Relaxed structures from a DFT study of In on Zn's site at the Zn core of the 30° Shockley partial in ZnSe (F-43m)

They can include metastable forms and reference structures, such as a clean host or a free molecule. Learned potentials proposed many of the starting structures, and made any amorphous part.

The defect in the dipole's cell (InSe288Zn287, charge +1), relaxed in r2SCAN:
576
Lattice="21.4935 -19.6491 0.9503 20.2659 19.6491 -1.1305 0 0 16.0278" pbc="T T T"
Se 11.008 9.369 -0.535
Zn 27.236 10.271 -0.521
Se 27.237 12.694 -0.485
Se 15.69 6.11 -0.378
Zn 24.948 6.986 -0.407
Se 17.988 9.383 -0.378
Se 24.938 9.418 -0.429
Zn 13.331 10.165 -0.437
Zn 20.3 10.21 -0.375
Se 13.359 12.646 -0.432
Se 20.314 12.662 -0.355
Zn 15.692 13.449 -0.363
Zn 22.632 13.502 -0.387
Zn 22.713 3.692 -0.261
Se 22.663 6.134 -0.348
Zn 17.998 6.924 -0.344
Se 22.666 15.947 -0.319
Zn 18.084 16.753 -0.271
Se 25.229 -0.435 -0.058
Zn 20.603 0.408 -0.079
Zn 13.692 0.389 -0.032
Zn 27.445 0.479 0.004
Se 16.163 -3.692 0.147
Se 23.112 -3.688 0.099
Zn 18.447 -2.866 0.086
Zn 25.414 -2.898 0.138
Se 13.919 -6.964 0.328
Se 27.863 -6.96 0.254
Zn 30.187 -6.168 0.335
Se 30.205 -3.649 0.252
Zn 11.545 -2.862 0.287
Zn 9.291 -6.141 0.54
Se 9.272 -3.729 0.613
Zn 32.559 -2.936 0.572
Se 37.235 -3.73 0.661
Zn 4.726 -2.849 0.746
Se 32.747 -0.42 0.834
Se 39.699 -0.433 0.806
Se 4.806 -0.402 0.853
Zn 37.435 0.416 0.868
Zn 9.391 0.277 1.05
Zn 2.544 0.428 0.951
Se 37.584 2.863 1.057
Zn 5.125 3.672 1.192
Zn 33.09 3.817 1.211
Se 33.07 6.222 1.271
Zn 30.739 0.681 1.439
Se 9.817 2.759 1.366
Zn 7.52 6.886 1.4
Se 30.76 3.042 1.468
Se 12.165 6.04 1.537
Zn 28.402 7.053 1.472
Se 28.407 9.466 1.471
Zn 26.085 13.517 1.533
Zn 12.171 3.529 1.591
Se 26.13 6.164 1.591
Zn 14.478 6.876 1.613
Se 14.494 9.355 1.573
Se 21.466 9.396 1.626
Zn 16.813 10.176 1.623
Zn 23.77 10.235 1.582
Se 16.841 12.643 1.639
Se 23.774 12.673 1.607
Se 16.954 2.848 1.726
Se 23.894 2.856 1.75
Zn 19.245 3.669 1.748
Zn 26.143 3.737 1.681
Se 19.185 6.121 1.665
Zn 21.483 6.95 1.655
Zn 19.164 13.472 1.654
Se 19.212 15.93 1.723
Zn 21.543 16.776 1.698
Se 21.781 -0.423 1.941
Zn 17.144 0.399 1.918
Zn 24.049 0.414 1.935
Se 14.88 -0.427 1.973
Se 28.715 -0.413 1.963
Se 24.252 -16.767 2.105
Zn 19.651 -15.943 2.132
Se 19.628 -3.684 2.099
Zn 14.972 -2.868 2.139
Zn 21.922 -2.875 2.091
Se 19.703 -13.494 2.206
Se 26.66 -13.506 2.225
Zn 22.031 -12.674 2.188
Se 22.042 -10.216 2.211
Zn 17.419 -9.385 2.248
Zn 24.365 -9.416 2.229
Se 17.384 -6.947 2.228
Se 24.353 -6.949 2.194
Zn 26.672 -6.166 2.242
Zn 19.688 -6.133 2.181
Se 26.635 -3.683 2.154
Zn 28.952 -2.917 2.208
Zn 15.133 -12.631 2.292
Se 29.019 -10.268 2.319
Se 15.106 -10.206 2.326
Zn 12.75 -6.13 2.333
Se 12.704 -3.715 2.285
Zn 31.339 -9.463 2.405
Se 31.355 -6.965 2.356
Zn 10.46 -9.376 2.481
Se 10.447 -6.96 2.527
Zn 33.69 -6.195 2.513
Se 33.734 -3.704 2.575
Zn 8.134 -2.822 2.626
Se 5.828 -3.707 2.733
Zn 36.093 -2.912 2.664
Se 36.227 -0.44 2.838
Zn 40.867 0.418 2.82
Se 1.381 -0.415 2.946
Zn 6.016 0.368 2.863
Zn 33.993 0.467 2.882
Se 8.225 -0.464 2.978
Zn 36.485 3.723 3.072
Se 6.263 2.841 3.195
Se 34.153 2.89 3.18
Zn 31.911 7.041 3.294
Zn 8.665 3.498 3.383
Se 8.672 6.029 3.407
Zn 29.545 3.843 3.49
Se 29.591 6.244 3.451
Zn 10.988 6.864 3.518
Se 11.005 9.36 3.47
Zn 27.235 10.273 3.488
Se 27.237 12.694 3.522
Se 13.433 2.797 3.633
Se 15.688 6.102 3.626
Zn 24.949 6.985 3.6
Se 17.988 9.38 3.628
Se 24.937 9.418 3.578
Zn 13.327 10.166 3.566
Zn 20.3 10.208 3.631
Se 13.356 12.648 3.568
Zn 15.687 13.453 3.641
Zn 22.632 13.501 3.62
Se 27.334 2.891 3.678
Zn 15.724 3.636 3.702
Zn 22.715 3.691 3.746
Se 22.663 6.134 3.66
Zn 17.995 6.921 3.66
Se 20.315 12.661 3.652
Se 22.667 15.947 3.69
Zn 18.079 16.755 3.733
Se 20.437 2.853 3.765
Se 11.441 -0.509 3.856
Se 18.324 -0.418 3.94
Se 25.25 -0.427 3.947
Zn 20.6 0.407 3.929
Zn 27.485 0.47 3.943
Zn 13.649 0.324 3.98
Se 20.771 -16.778 4.126
Zn 23.112 -15.949 4.111
Se 23.119 -3.686 4.106
Zn 18.441 -2.865 4.093
Zn 25.421 -2.889 4.138
Se 23.173 -13.49 4.188
Zn 18.572 -12.661 4.218
Zn 25.509 -12.689 4.221
Se 18.569 -10.216 4.245
Se 25.529 -10.219 4.237
Zn 20.885 -9.401 4.215
Se 20.862 -6.948 4.187
Zn 16.212 -6.123 4.233
Zn 23.172 -6.146 4.19
Se 16.155 -3.686 4.151
Se 30.204 -3.632 4.245
Se 16.249 -13.49 4.281
Zn 13.945 -9.382 4.338
Zn 27.859 -9.435 4.305
Se 13.915 -6.958 4.331
Se 27.863 -6.948 4.259
Zn 30.185 -6.144 4.337
Zn 11.562 -2.841 4.326
Se 11.628 -10.193 4.466
Zn 9.287 -6.126 4.551
Se 9.271 -3.72 4.61
Zn 32.557 -2.925 4.577
Se 37.231 -3.726 4.662
Zn 4.727 -2.851 4.757
Se 39.687 -0.431 4.806
Se 4.807 -0.403 4.876
Se 32.765 -0.422 4.85
Zn 37.417 0.414 4.856
Zn 2.545 0.427 4.962
Se 37.584 2.861 5.06
Zn 5.114 3.677 5.184
Zn 33.086 3.806 5.206
Se 33.068 6.215 5.274
Zn 30.744 0.675 5.405
Se 9.898 2.766 5.439
Zn 7.514 6.902 5.376
Se 30.758 3.038 5.461
Se 12.185 6.084 5.542
Zn 28.406 7.045 5.467
Se 28.407 9.461 5.476
Zn 26.092 13.523 5.538
Zn 12.205 3.601 5.588
Se 26.131 6.164 5.597
Zn 14.499 6.895 5.617
Se 14.501 9.37 5.577
Se 21.467 9.398 5.633
Zn 16.819 10.183 5.628
Zn 23.771 10.239 5.588
Se 16.842 12.649 5.643
Se 23.779 12.679 5.615
Se 16.949 2.85 5.729
Zn 26.15 3.735 5.672
Se 19.184 6.123 5.672
Zn 21.482 6.951 5.66
Zn 19.166 13.474 5.659
Se 19.211 15.932 5.727
Zn 21.54 16.777 5.704
Zn 10.273 0.278 5.766
Se 23.898 2.858 5.755
Zn 19.24 3.67 5.753
Se 21.787 -0.421 5.945
Zn 17.142 0.402 5.929
Zn 24.059 0.416 5.929
Se 14.88 -0.43 5.99
Se 28.719 -0.408 5.96
Se 24.247 -16.767 6.112
Zn 19.649 -15.944 6.137
Se 19.629 -3.683 6.103
Zn 21.924 -2.872 6.094
Se 19.704 -13.494 6.213
Se 26.657 -13.502 6.225
Zn 22.032 -12.674 6.196
Se 22.043 -10.216 6.218
Zn 24.366 -9.415 6.236
Se 17.385 -6.947 6.232
Se 24.355 -6.947 6.202
Zn 26.674 -6.161 6.249
Zn 19.689 -6.132 6.186
Se 26.641 -3.68 6.16
Zn 14.981 -2.868 6.157
Zn 28.958 -2.905 6.204
Zn 15.128 -12.633 6.295
Se 29.018 -10.259 6.316
Se 15.105 -10.207 6.33
Zn 17.417 -9.386 6.253
Zn 12.753 -6.145 6.348
Se 12.715 -3.729 6.302
Zn 31.341 -9.461 6.408
Se 31.355 -6.962 6.356
Zn 10.459 -9.38 6.485
Se 10.446 -6.964 6.531
Zn 33.691 -6.197 6.516
Se 33.737 -3.708 6.578
Zn 8.165 -2.854 6.646
Se 5.843 -3.696 6.741
Zn 36.094 -2.911 6.668
Se 36.237 -0.44 6.846
Zn 40.859 0.419 6.819
Se 8.214 -0.437 6.905
Zn 5.983 0.443 6.872
Zn 34.002 0.464 6.865
Se 1.372 -0.414 6.951
Zn 36.487 3.723 7.073
Se 6.275 2.884 7.193
Se 34.156 2.887 7.182
Zn 31.91 7.039 7.291
Zn 8.674 3.617 7.37
Se 8.666 6.1 7.401
Zn 29.546 3.844 7.466
Se 29.59 6.244 7.455
Zn 11.001 6.876 7.532
Se 11.009 9.37 7.477
Zn 27.236 10.273 7.49
Se 27.237 12.695 7.529
Se 13.444 2.828 7.639
Se 15.69 6.11 7.636
Zn 24.949 6.987 7.601
Se 17.988 9.384 7.635
Se 24.937 9.42 7.584
Zn 13.332 10.166 7.573
Zn 20.3 10.21 7.638
Se 13.36 12.647 7.571
Zn 15.691 13.451 7.647
Zn 22.632 13.502 7.627
Se 27.334 2.895 7.681
Zn 15.744 3.647 7.716
Zn 22.713 3.693 7.745
Se 22.663 6.135 7.666
Zn 17.998 6.925 7.669
Se 20.315 12.662 7.658
Se 22.666 15.948 7.694
Zn 18.084 16.754 7.739
Se 20.436 2.855 7.77
Se 11.451 -0.464 7.936
Se 18.328 -0.42 7.945
Zn 20.6 0.409 7.928
Zn 27.484 0.473 7.922
Se 25.25 -0.425 7.953
Zn 13.692 0.389 7.982
Se 20.771 -16.778 8.132
Zn 23.112 -15.949 8.12
Se 23.12 -3.684 8.111
Zn 18.447 -2.866 8.099
Zn 25.422 -2.886 8.137
Se 23.175 -13.49 8.196
Zn 18.572 -12.661 8.223
Zn 25.514 -12.693 8.23
Se 25.53 -10.222 8.245
Zn 20.885 -9.4 8.221
Se 20.862 -6.947 8.193
Zn 16.215 -6.128 8.239
Zn 23.172 -6.145 8.195
Se 16.163 -3.692 8.161
Se 30.203 -3.636 8.25
Se 16.249 -13.489 8.285
Se 18.568 -10.215 8.251
Zn 13.946 -9.388 8.345
Zn 27.863 -9.446 8.314
Se 13.92 -6.965 8.342
Se 27.864 -6.955 8.265
Zn 30.185 -6.151 8.339
Zn 11.545 -2.862 8.301
Se 11.627 -10.194 8.472
Zn 9.291 -6.14 8.554
Se 9.272 -3.728 8.627
Zn 32.553 -2.936 8.572
Se 37.236 -3.728 8.665
Zn 4.726 -2.849 8.76
Se 32.765 -0.423 8.847
Se 39.696 -0.432 8.814
Se 4.806 -0.401 8.867
Zn 37.431 0.415 8.854
Zn 2.543 0.428 8.963
Zn 9.391 0.277 9.064
Se 37.586 2.861 9.064
Zn 5.125 3.672 9.206
Zn 33.09 3.813 9.193
Se 33.069 6.218 9.276
Zn 30.739 0.677 9.363
Se 9.817 2.759 9.38
Zn 7.52 6.886 9.414
Se 30.759 3.037 9.452
Zn 28.404 7.053 9.462
Se 28.407 9.466 9.482
Zn 26.085 13.517 9.547
Zn 12.171 3.53 9.605
Se 12.166 6.04 9.55
Se 26.13 6.17 9.602
Zn 14.478 6.876 9.626
Se 14.494 9.356 9.585
Se 21.466 9.396 9.64
Zn 16.813 10.176 9.636
Zn 23.77 10.235 9.595
Se 23.774 12.673 9.622
Se 16.954 2.849 9.739
Zn 26.141 3.743 9.663
Se 19.185 6.122 9.679
Zn 21.483 6.95 9.667
Se 16.84 12.644 9.651
Zn 19.164 13.472 9.667
Se 19.212 15.93 9.735
Zn 21.543 16.776 9.712
Se 23.893 2.86 9.76
Zn 19.245 3.67 9.761
Se 21.776 -0.423 9.949
Zn 17.143 0.399 9.931
Zn 24.04 0.418 9.92
Se 14.879 -0.427 9.987
Se 28.726 -0.411 9.964
Se 24.252 -16.767 10.118
Zn 19.651 -15.943 10.142
Se 19.628 -3.684 10.112
Zn 21.922 -2.875 10.099
Se 19.704 -13.494 10.218
Se 26.66 -13.506 10.238
Zn 22.032 -12.673 10.201
Se 22.043 -10.216 10.224
Zn 24.365 -9.415 10.241
Se 17.385 -6.947 10.242
Se 24.355 -6.947 10.207
Zn 19.688 -6.133 10.193
Se 26.639 -3.681 10.164
Zn 14.972 -2.868 10.152
Zn 28.955 -2.916 10.203
Zn 15.132 -12.633 10.299
Se 29.019 -10.268 10.332
Se 15.106 -10.207 10.339
Zn 17.418 -9.386 10.26
Zn 26.673 -6.165 10.252
Zn 12.75 -6.13 10.346
Se 12.704 -3.715 10.299
Zn 31.339 -9.463 10.416
Se 31.355 -6.965 10.362
Zn 10.46 -9.376 10.49
Se 10.447 -6.96 10.541
Zn 33.695 -6.211 10.518
Se 33.745 -3.718 10.571
Zn 8.134 -2.822 10.64
Se 5.828 -3.707 10.747
Zn 36.105 -2.919 10.672
Se 36.252 -0.445 10.85
Zn 40.866 0.418 10.828
Zn 34.039 0.484 10.803
Zn 6.016 0.368 10.877
Se 8.225 -0.464 10.993
Se 1.38 -0.415 10.958
Zn 36.499 3.726 11.077
Se 6.263 2.84 11.209
Se 34.157 2.892 11.176
Zn 31.919 7.043 11.293
Zn 8.665 3.497 11.397
Zn 29.52 3.867 11.414
Se 8.672 6.028 11.421
Se 29.591 6.257 11.458
Zn 10.988 6.863 11.531
Se 11.004 9.36 11.482
Zn 27.235 10.272 11.499
Se 27.237 12.693 11.536
Se 13.433 2.797 11.647
Se 15.687 6.103 11.64
Zn 24.948 6.986 11.61
Se 17.987 9.38 11.642
Se 24.937 9.419 11.592
Zn 13.328 10.162 11.579
Zn 20.299 10.208 11.645
Se 13.356 12.645 11.582
Zn 22.631 13.501 11.634
Se 27.326 2.906 11.686
Zn 15.724 3.636 11.717
Se 22.663 6.135 11.674
Zn 17.995 6.921 11.674
Se 20.314 12.661 11.666
Zn 15.689 13.447 11.654
Se 22.666 15.947 11.704
Zn 18.083 16.754 11.746
Se 20.436 2.854 11.779
Zn 22.713 3.693 11.754
Se 11.441 -0.51 11.87
Zn 20.598 0.408 11.939
Zn 27.415 0.491 11.852
Se 18.323 -0.418 11.953
Se 25.216 -0.437 11.95
Zn 13.649 0.324 11.994
Se 20.77 -16.778 12.139
Zn 23.112 -15.95 12.124
Se 23.114 -3.689 12.118
Zn 18.441 -2.865 12.106
Zn 25.417 -2.902 12.139
Se 23.172 -13.491 12.202
Zn 18.574 -12.661 12.23
Zn 25.508 -12.691 12.235
Zn 20.885 -9.403 12.228
Se 20.86 -6.95 12.2
Zn 23.17 -6.15 12.202
Zn 16.212 -6.123 12.245
Se 16.155 -3.685 12.165
Se 16.249 -13.488 12.292
Se 18.568 -10.217 12.258
Se 25.527 -10.22 12.25
Zn 13.946 -9.381 12.349
Zn 27.859 -9.44 12.317
Se 13.915 -6.957 12.344
Se 27.861 -6.952 12.272
Zn 30.186 -6.169 12.348
Se 30.201 -3.641 12.259
Zn 11.562 -2.842 12.34
Se 11.628 -10.192 12.478
Zn 9.287 -6.126 12.564
Se 9.271 -3.721 12.624
Zn 32.567 -3.036 12.584
Se 37.234 -3.73 12.675
Zn 4.726 -2.851 12.771
Se 39.694 -0.431 12.82
Se 32.917 -0.484 12.863
Se 4.805 -0.403 12.89
Zn 37.43 0.422 12.869
Zn 2.543 0.426 12.976
Se 37.583 2.865 13.074
Zn 5.113 3.676 13.198
Zn 33.155 3.83 13.205
Se 33.072 6.228 13.286
In 30.743 0.644 13.431
Zn 7.513 6.899 13.39
Se 9.898 2.766 13.453
Se 30.751 3.168 13.478
Zn 28.4 7.048 13.479
Se 28.407 9.461 13.489
Zn 12.204 3.6 13.602
Se 12.184 6.084 13.556
Se 26.129 6.165 13.612
Zn 14.499 6.895 13.631
Se 14.5 9.37 13.593
Se 21.467 9.398 13.647
Zn 16.818 10.182 13.642
Zn 23.771 10.239 13.602
Se 23.779 12.678 13.629
Zn 26.092 13.522 13.552
Se 16.949 2.849 13.743
Zn 26.139 3.74 13.69
Se 19.184 6.122 13.686
Zn 21.482 6.951 13.675
Se 16.841 12.648 13.659
Zn 19.165 13.474 13.674
Se 19.21 15.932 13.743
Zn 21.54 16.777 13.719
Zn 10.273 0.277 13.78
Se 23.894 2.858 13.769
Zn 19.241 3.67 13.767
Zn 17.144 0.401 13.944
Zn 24.047 0.42 13.945
Se 28.561 -0.482 13.969
Se 14.881 -0.43 14.004
Se 21.781 -0.422 13.958
Se 24.245 -16.768 14.126
Se 19.627 -3.684 14.117
Zn 21.921 -2.874 14.108
Zn 19.652 -15.943 14.151
Se 19.703 -13.494 14.227
Se 26.656 -13.503 14.239
Zn 22.032 -12.676 14.21
Se 22.041 -10.219 14.232
Se 24.347 -6.955 14.216
Se 17.384 -6.946 14.246
Zn 19.688 -6.132 14.2
Se 26.62 -3.698 14.176
Zn 28.952 -3.017 14.243
Zn 14.981 -2.868 14.171
Zn 15.14 -12.625 14.307
Se 29.017 -10.261 14.331
Se 15.105 -10.202 14.344
Zn 17.42 -9.384 14.266
Zn 24.364 -9.422 14.251
Zn 26.666 -6.184 14.266
Se 12.715 -3.729 14.316
Zn 31.341 -9.468 14.422
Se 31.355 -6.968 14.373
Zn 12.753 -6.145 14.361
Zn 10.46 -9.381 14.498
Se 10.447 -6.965 14.544
Zn 33.695 -6.217 14.537
Se 33.743 -3.722 14.605
Zn 8.165 -2.855 14.659
Zn 36.105 -2.926 14.686
Se 5.843 -3.696 14.755
Zn 40.86 0.419 14.837
Se 36.269 -0.451 14.868
Se 8.214 -0.437 14.919
Zn 5.983 0.443 14.886
Se 1.372 -0.414 14.966
Zn 34.072 0.487 14.971
Zn 36.502 3.73 15.094
Se 6.275 2.884 15.207
Se 34.156 2.905 15.205
Zn 31.918 7.043 15.317
Zn 8.673 3.617 15.384
Se 8.666 6.099 15.415
Se 29.589 6.261 15.474
Zn 11 6.875 15.546
Zn 29.508 3.875 15.576
Se 13.444 2.828 15.653
Se 27.322 2.887 15.7
Zn 15.744 3.647 15.73
Se 20.436 2.854 15.785
Se 11.451 -0.464 15.95
Se 18.33 -0.42 15.96
Se 20.769 -16.778 16.147
Zn 23.111 -15.95 16.135
Se 23.174 -13.491 16.21
Zn 18.575 -12.659 16.238
Zn 25.513 -12.695 16.245
Zn 20.884 -9.402 16.236
Se 20.859 -6.949 16.208
Zn 23.169 -6.149 16.212
Se 16.249 -13.485 16.301
Se 18.567 -10.215 16.266
Se 25.529 -10.224 16.26
Zn 27.862 -9.451 16.33
Zn 16.216 -6.128 16.254
Zn 13.947 -9.387 16.361
Se 11.627 -10.193 16.486
